Computed values

With AMSET in r²SCAN with spin-orbit coupling, we obtain for Sn2KRbO3 (R-3m, No. 166) (temperature: 300, carriers: holes, doping: 19) an AMSET-calculated hole mobility μ_h at 300 K of 35 cm2/V·s, a Seebeck coefficient calculated with AMSET at 300 K and a hole concentration of 10¹⁹ cm⁻³ of 136 μV K⁻¹ and a maximum p-type power factor at 300 K from AMSET of 3.2 μW/(cm K²).
Calculations on Au2BrCl (Pmma, No. 51) (temperature: 300, carriers: holes, doping: 19) with AMSET in r²SCAN with spin-orbit coupling yield an AMSET-calculated hole mobility μ_h at 300 K of 51 cm2/V·s and a Seebeck coefficient calculated with AMSET at 300 K and a hole concentration of 10¹⁹ cm⁻³ of 289 μV K⁻¹.
With AMSET in r²SCAN with spin-orbit coupling, we obtain for wurtsalt ZrZnN2 (P3m1, No. 156) (temperature: 300, carriers: holes, doping: 19) an AMSET-calculated hole mobility μ_h at 300 K of 122 cm2/V·s, a Seebeck coefficient calculated with AMSET at 300 K and a hole concentration of 10¹⁹ cm⁻³ of 275 μV K⁻¹ and a maximum p-type power factor at 300 K from AMSET of 24.7 μW/(cm K²).
With AMSET (r²SCAN's bands fitted to HSE06's, with spin-orbit coupling), we obtain for InTiTaO6 (Pc) an AMSET-calculated hole mobility μ_h at 300 K of 5 cm2/V·s, a Seebeck coefficient calculated with AMSET at 300 K and a hole concentration of 10¹⁹ cm⁻³ of 526 μV K⁻¹, an AMSET electrical conductivity at 300 K for a hole concentration of 10¹⁹ cm⁻³ of 6 S/cm, an AMSET hole mobility along the second-best axis at 300 K of 5 cm2/V·s, an AMSET carrier mobility at a p-type doping level of 10¹⁹ cm⁻³ and T = 300 K of 4 cm2/V·s and a Fröhlich scattering rate for holes in the pristine material at 300 K of 38.5 per ps.
With AMSET in r²SCAN with spin-orbit coupling, we obtain for HfLi2N2 (P-3m1, No. 164) (temperature: 300, carriers: holes, doping: 19) an AMSET-calculated hole mobility μ_h at 300 K of 97 cm2/V·s, a Seebeck coefficient calculated with AMSET at 300 K and a hole concentration of 10¹⁹ cm⁻³ of 239 μV K⁻¹ and a maximum p-type power factor at 300 K from AMSET of 20.8 μW/(cm K²).